Crystal  Symmetry  Case  Functional  Remark  Work function [eV]  measured
Ni2V  -  (001)-oriented slab, approx. thickness 8 Å, Pt instead of the outermost Ni  LDA  -  5.50  -
(001) Pd3Ir2 surface  No. 71  t_film = 20.3 Å  GGA-PBE  -  4.72  -
NbS2  No. 166  2D slab, 2 layers thick  GGA-PBEsol  -  5.41  -
(110) Ru2TaTi surface  No. 123  t_film = 8.8 Å  LDA  -  4.53  -
(110) NiCoW2 surface  No. 47  t_film = 8.6 Å  AM05  -  4.77  -
(11-20) Lu2PBi surface  No. 166  t_film = 6.0 Å  GGA-PBEsol  -  4.07  -
(0001) hexagonal MoSi2 surface  -  t_film = 8.8 Å  HSE  -  4.25  MoSi2 (I4/mmm): work function = 4.5 eV
(001) C49 TiSi2 surface  No. 63  t_film = 8.9 Å  revPBE  -  4.37  TiSi2 (Fddd): work function = 4.1 eV
(11-20) ZrSiC2 surface  No. 186  t_film = 4.9 Å  revPBE  -  3.10  -
(11-20) Sn2SSe surface  No. 166  t_film = 6.2 Å  GGA-PBEsol  -  4.17  -
(110) Pt4Ru surface  No. 139  t_film = 5.9 Å  GGA-PBE  -  5.47  -
(11-20) MoZrN2 surface  No. 187  t_film = 7.5 Å  GGA-PBEsol  -  3.77  -
(100) MoTiSi2 surface  No. 44  t_film = 6.2 Å  LDA  -  4.05  -
(010) CoFeB2 surface  No. 26  t_film = 11.7 Å  GGA-PBEsol  -  4.77  -
(11-20) WVCN surface  No. 160  t_film = 7.5 Å  GGA-PBEsol  -  4.31  -
InSb  No. 129  2D slab, 1 monolayer  GGA-PBE  doubtful  4.55  InSb (zinc blende, F-43m): work function = 4.77 eV
(001) monoclinic NiP2 surface  No. 15  t_film = 12.1 Å  GGA-PBE  -  4.93  -
HfSTe  No. 156  2D slab, 1 monolayer  LDA  -  5.06  -
(001) W2V surface  No. 69  t_film = 19.5 Å  GGA-PBEsol  -  4.88  -
(11-20) WC-type MoP surface  -  t_film = 9.7 Å  GGA-PBE  -  4.57  -
(010) MoW surface  No. 65  t_film = 6.7 Å  GGA-PBE  -  4.76  -
(100) BiIn surface  No. 129  t_film = 19.9 Å  GGA-PBE  -  4.06  -
HfZrO4  Cmmm  (010) surface, 3.5 Å film  GGA-PBE  -  5.70  -
(10-10) FeCrTe2 surface  No. 164  t_film = 10.4 Å  GGA-PBEsol  -  4.61  -